First-principles data

Crystal, Space group, Functional, Density of states within about 0.4 eV of the Fermi level [states/eV per atom]
CuO, P42/mmc, LDA, 0.562